{"compound": "alpha-Al2O3", "system": "Pt dopant on an Al site, Δμ_i = 0 for all elements, relative to the elemental phases", "method": "DFT-HSE06", "remark": "an unsure finite-size correction; a hybrid suits this metal reservoir poorly; not checked against measurements", "formation energy with Fermi level at valence band top (charge -5) [eV]": 41.07}
{"compound": "HfZrO4", "space_group": "Cmmm, No. 65", "system": "Pt dopant on a Zr site, Δμ_i = 0 for all elements, relative to the elemental phases", "method": "DFT-HSE06", "remark": "a hybrid suits this metal reservoir poorly; not checked against measurements", "formation energy with Fermi level at valence band top (charge -2) [eV]": 16.45, "formation energy with Fermi level at valence band top (charge -4) [eV]": 24.43}
{"compound": "MgZn7Se8", "space_group": "F-43m", "system": "interstitial N, an ordered alloy, in the growth that favours it most, with chemical potentials relative to the elements of -1.03 eV for N", "method": "r2SCAN with HSE06 band edges", "remark": "a lower state may be missing; not checked against measurements", "formation energy with Fermi level at valence band top (charge -3) [eV]": 11.83, "formation energy with Fermi level in mid gap [eV]": 4.43}
{"compound": "BiSbTe3", "space_group": "P2/m", "system": "interstitial Ru, an ordered alloy, in the growth that favours it most, with chemical potentials relative to the elements of -0.92 eV for Ru", "method": "r2SCAN+rVV10 with HSE06 band edges", "remark": "an unsure finite-size correction; a lower state may be missing; the defect may not keep this charge in a larger cell; not checked against measurements", "formation energy with Fermi level at valence band top (charge +4) [eV]": 2.36, "formation energy with Fermi level at valence band top (charge +3) [eV]": 2.20}
{"compound": "Zn2SnO4", "space_group": "P4122", "system": "As on O's site, on the 8d site with 3 Zn + 1 Sn neighbours at a mean 2.04 Å, with the pure elements as reservoirs", "method": "DFT-HSE06", "remark": "not checked against measurements", "formation energy with Fermi level at valence band top (charge +3) [eV]": -0.27, "formation energy with Fermi level at valence band top (charge +2) [eV]": 1.73}
{"compound": "bixbyite Y2O3", "system": "Se dopant on an O site, Δμ_i = 0 for all elements, relative to the elemental phases", "method": "DFT-HSE06", "remark": "not checked against measurements", "formation energy with Fermi level at valence band top (charge +4) [eV]": -1.39}
{"compound": "Si2CN4", "space_group": "Aea2, No. 41", "system": "Ag dopant on a C site, μ_Ag = 0 eV and μ_C = 0 eV, referenced to the elements", "method": "r2SCAN with HSE06 band edges + a polaron self-interaction correction", "remark": "the host itself is unstable; the chemical potentials are unsure; not converged with the cell's size; not checked against measurements", "formation energy with Fermi level at valence band top (charge -2) [eV]": 12.02, "formation energy with Fermi level in mid gap [eV]": 6.25}
{"compound": "GaAl3P4", "space_group": "P-43m, No. 215", "system": "Ge dopant on a P site, atomically ordered alloy, growth limit most favourable to defect formation, germanium and phosphorus chemical potentials of 0 and -1.05 eV, respectively, measured from the elements", "method": "r2SCAN with HSE06 band edges", "remark": "not checked against measurements", "formation energy with Fermi level at valence band top (charge +3) [eV]": 1.98, "formation energy with Fermi level at valence band top (charge +1) [eV]": 1.22, "formation energy with Fermi level at valence band top (charge -1) [eV]": 2.33, "formation energy with Fermi level in mid gap [eV]": 1.18}
{"compound": "diamond-cubic Ge", "space_group": "Fd-3m, No. 227", "system": "substitutional Ti dopant, Δμ_i = 0 for all elements, relative to the elemental phases", "method": "DFT-HSE06", "remark": "an unsure finite-size correction; a hybrid suits this metal reservoir poorly; not checked against measurements", "formation energy with Fermi level at valence band top (charge -1) [eV]": 1.94}
{"compound": "tetragonal PbTiO3", "space_group": "P4mm, No. 99", "system": "W dopant on a Ti site, Δμ_i = 0 for all elements, relative to the elemental phases", "method": "DFT-HSE06", "remark": "a hybrid suits this metal reservoir poorly; not checked against measurements", "formation energy with Fermi level at valence band top (charge +2) [eV]": -0.21}
{"compound": "α-NbO2", "space_group": "I41/a, No. 88", "system": "F dopant on an O site, site 16f, 3 × Nb, mean distance 2.08 Å, growth optimized for incorporation, Δμ(F) = -4.08 eV, Δμ(O) = -3.82 eV vs. elemental references", "method": "r2SCAN with HSE06 band edges", "remark": "a lower state may be missing; not checked against measurements", "formation energy with Fermi level at valence band top (charge +1) [eV]": -0.66, "formation energy with Fermi level in mid gap [eV]": 0.09}
{"compound": "Aurivillius-phase SrBi2Ta2O9", "space_group": "Cmc21, No. 36", "system": "Er dopant on a Ta site, μ_Er = 0 eV and μ_Ta = 0 eV, referenced to the elements", "method": "r2SCAN with HSE06 band edges", "remark": "the guest's 4f shell is frozen; not checked against measurements", "formation energy with Fermi level at valence band top (charge 0) [eV]": 3.74, "formation energy with Fermi level at valence band top (charge -1) [eV]": 4.93, "formation energy with Fermi level at valence band top (charge -2) [eV]": 5.82, "formation energy with Fermi level in mid gap [eV]": 2.05}
{"compound": "BN", "space_group": "F-43m", "system": "interstitial Pd, in the growth that favours it most, with chemical potentials relative to the elements of 0 eV for Pd", "method": "r2SCAN with HSE06 band edges", "remark": "a lower state may be missing; not converged with the cell's size; not checked against measurements", "formation energy with Fermi level at valence band top (charge 0) [eV]": 18.72, "formation energy with Fermi level at valence band top (charge -1) [eV]": 23.88, "formation energy with Fermi level at valence band top (charge -2) [eV]": 28.44, "formation energy with Fermi level in mid gap [eV]": 18.72}
{"compound": "Al2SbAs", "space_group": "P-4m2, No. 115", "system": "Te dopant on an As site, atomically ordered alloy, growth limit most favourable to defect formation, tellurium and arsenic chemical potentials of -0.88 and -1.22 eV, respectively, measured from the elements", "method": "r2SCAN+rVV10 with HSE06 band edges", "remark": "not checked against measurements", "formation energy with Fermi level at valence band top (charge +1) [eV]": -0.76, "formation energy with Fermi level in mid gap [eV]": -0.09}
{"compound": "hexagonal MoTe2", "system": "Al at an interstitial site, best-case growth conditions for incorporation, μ_Al = -0.78 eV with the elemental standard state as zero", "method": "r2SCAN+rVV10 with HSE06 band edges", "remark": "a lower state may be missing; not checked against measurements", "formation energy with Fermi level at valence band top (charge 0) [eV]": 2.57, "formation energy with Fermi level at valence band top (charge -1) [eV]": 3.14}
{"compound": "alpha-TeO2", "space_group": "P41212", "system": "Ir on Te's site, in the growth that favours it most, with chemical potentials relative to the elements of -0.66 eV for Ir and -0.97 eV for Te", "method": "r2SCAN with HSE06 band edges", "remark": "not checked against measurements", "formation energy with Fermi level at valence band top (charge +2) [eV]": 0.55, "formation energy with Fermi level at valence band top (charge +1) [eV]": 1.55, "formation energy with Fermi level at valence band top (charge 0) [eV]": 2.95, "formation energy with Fermi level at valence band top (charge -1) [eV]": 4.83, "formation energy with Fermi level at valence band top (charge -2) [eV]": 7.60, "formation energy with Fermi level at valence band top (charge -3) [eV]": 10.33}
{"compound": "MgZn3Se4", "space_group": "P-43m", "system": "Al on Mg's site, an ordered alloy, in the growth that favours it most, with chemical potentials relative to the elements of -0.07 eV for Al and -1.24 eV for Mg", "method": "r2SCAN with HSE06 band edges", "remark": "not checked against measurements", "formation energy with Fermi level at valence band top (charge +1) [eV]": -1.88, "formation energy with Fermi level in mid gap [eV]": -0.56}
{"compound": "zincblende InSb", "system": "C at an interstitial site, best-case growth conditions for incorporation, μ_C = 0 eV with the elemental standard state as zero", "method": "r2SCAN+rVV10 with HSE06 band edges", "remark": "an unsure finite-size correction; a lower state may be missing; not checked against measurements", "formation energy with Fermi level at valence band top (charge 0) [eV]": 4.79, "formation energy with Fermi level at valence band top (charge -1) [eV]": 5.76}
{"compound": "B-Ta2O5", "system": "Ti dopant on a Ta site, Δμ_i = 0 for all elements, relative to the elemental phases", "method": "DFT-HSE06", "remark": "a hybrid suits this metal reservoir poorly; not checked against measurements", "formation energy with Fermi level at valence band top (charge +1) [eV]": 0.96}
{"compound": "Ga7AlAs8", "space_group": "F-43m", "system": "Mg on Ga's site, an ordered alloy, on the 24g site with 4 As neighbours at a mean 2.46 Å, in the growth that favours it most, with chemical potentials relative to the elements of -1.28 eV for Mg and -0.85 eV for Ga", "method": "r2SCAN with HSE06 band edges + a hydrogenic model with r2SCAN's band mass", "remark": "not checked against measurements", "formation energy with Fermi level at valence band top (charge 0) [eV]": 1.09}
{"compound": "C-type Dy2O3", "system": "Rh dopant on a Dy site, Wyckoff site 8a, coordination number 6 with O ligands, mean distance 2.28 Å, optimal growth conditions for this dopant, elemental-referenced chemical potentials 0 eV (Rh) and -6.89 eV (Dy)", "method": "r2SCAN with HSE06 band edges", "remark": "the guest's 4f shell is frozen; not checked against measurements", "formation energy with Fermi level at valence band top (charge -3) [eV]": 14.33, "formation energy with Fermi level in mid gap [eV]": 1.33}
{"compound": "tetragonal BaTiO3", "space_group": "P4mm, No. 99", "system": "Cu dopant on a Ti site, at the chemical-potential limit giving the lowest formation energy, Δμ(Cu) = -0.47 eV, Δμ(Ti) = -8.88 eV (elemental references)", "method": "r2SCAN with HSE06 band edges", "remark": "the perfect host is probably unstable at 0 K; not converged with the cell's size; not checked against measurements", "formation energy with Fermi level at valence band top (charge +1) [eV]": 1.55}
{"compound": "hafnon (HfSiO4)", "system": "Fe at an interstitial site, best-case growth conditions for incorporation, μ_Fe = 0 eV with the elemental standard state as zero", "method": "r2SCAN with HSE06 band edges", "remark": "a lower state may be missing; an unsure finite-size correction; not checked against measurements", "formation energy with Fermi level at valence band top (charge +4) [eV]": -5.28, "formation energy with Fermi level at valence band top (charge +3) [eV]": -4.98}
{"compound": "Al4Sb3As", "space_group": "P-43m, No. 215", "system": "Re dopant on an Al site, atomically ordered alloy, growth limit most favourable to defect formation, rhenium and aluminum chemical potentials of -0.21 and -0.48 eV, respectively, measured from the elements", "method": "r2SCAN+rVV10 with HSE06 band edges", "remark": "the defect may not keep this charge in a larger cell; not checked against measurements", "formation energy with Fermi level at valence band top (charge +3) [eV]": 3.93}